DFT results

Ga11AgBa in C2/m, no. 12 by DFT-r2SCAN => field gradient Vzz (Ba) 4.24 ×10²¹ V/m², field gradient's asymmetry (Ba) 1, quadrupole coupling size (Ba) 24.2 MHz, highest NQR line (Ba) 14.0 MHz, field gradient Vzz (Ag) 1.90 ×10²¹ V/m², field gradient's asymmetry (Ag) 0.46
Ag7S2ClF2 in Imm2, no. 44 by DFT-r2SCAN => field gradient Vzz (S) -2.92 ×10²¹ V/m², field gradient's asymmetry (S) 0.18, quadrupole coupling size (S) 4.91 MHz, highest NQR line (S) 2.47 MHz, field gradient Vzz (Cl) 0.81 ×10²¹ V/m², field gradient's asymmetry (Cl) 0.19
SrNi2As2O8 in R-3, no. 148 by r²SCAN+U => gap slope with pressure 24.1 meV/GPa, calculated gap slope with log volume -1.45 eV, calculated least direct gap slope with log volume -1.45 eV, log moment slope with log volume 0.00, hydrostatic bulk modulus 60.2 GPa
MgPtIn5 in P4/mmm by DFT-r2SCAN => volume 23.2 Å³/atom
Sc6Ge5 in Ibam, no. 72 by DFT-r2SCAN => density 4.85 g/cm³
AlInNi4Zr2 in P-3m1, no. 164 by DFT-r2SCAN => mean Bader basin volume (Zr) 13.9 Å³, mean Bader basin volume (Ni) 16.7 Å³, mean Bader basin volume (In) 17.8 Å³, mean Bader basin volume (Al) 9.2 Å³
IrAuIn4 in P4/mmm by DFT-r2SCAN => elastic constant (C11) 137 GPa, elastic constant (C12) 77.3 GPa, elastic constant (C13) 78.4 GPa, elastic constant (C33) 126 GPa, elastic constant (C44) 30.9 GPa, elastic constant (C66) 27.9 GPa
InScMgBr6 in P312, no. 149 by r²SCAN+rVV10 shifted to the HSE06 gap => refractive index at long wavelengths 1.99, electronic permittivity 3.94, refractive index at 589 nm 2.08, birefringence at long wavelengths 0.020, birefringence at 589 nm 0.032, Abbe number 13
Sc2CeCs3Te6 in C2/m, no. 12 by r²SCAN+rVV10 => electron mass (at 6° from c) 0.86 m_e, electron mass (across that direction) 0.68 m_e
Zn8Rh3Ca3 in Immm, no. 71 by DFT-r2SCAN => mean Bader basin volume (Ca) 13.6 Å³, mean Bader basin volume (Rh) 21.0 Å³, mean Bader basin volume (Zn) 18.4 Å³
Ca2B2O5 in P21/c, no. 14 by r²SCAN shifted to the HSE06 gap => refractive index at 589 nm (at 13° from a) 1.62, refractive index at 589 nm (along b) 1.67, refractive index at 589 nm (at 16° from c) 1.68
Sr2CaPd4Sn3 in P-4m2 by DFT-r2SCAN => plasma frequency 3.64 eV, rms Fermi velocity 4.58 ×10⁵ m/s, resistivity times mean free path 18.1 ×10⁻¹⁶ Ω m², lowest plasma frequency 2.67 eV, highest plasma frequency 4.04 eV, resistivity times mean free path along best axis 14.6 ×10⁻¹⁶ Ω m²
Ca3Te2 in R-3m, no. 166 by r²SCAN+rVV10 => wavelength (dip in reflectance) 490 nm, reflectance (dip in reflectance) 15 %
In3SrK3I8 in R-3m, no. 166 by r²SCAN+rVV10 => mean Bader charge (K) 0.82 e, mean Bader charge (Sr) 1.54 e, mean Bader charge (In) 0.65 e, mean Bader charge (I) -0.74 e
GaPd5Mg2Si2 in P4/mbm, no. 127 by DFT-r2SCAN => interband ε2 (0.5 eV) 100, interband ε2 (0.75 eV) 60, interband ε2 (1 eV) 37, interband ε2 (1.25 eV) 26, interband ε2 (1.5 eV) 16, interband ε2 (2 eV) 14
ScLuO3 in P63/mmc, no. 194 by DFT-HSE06 => calculated band gap 4.79 eV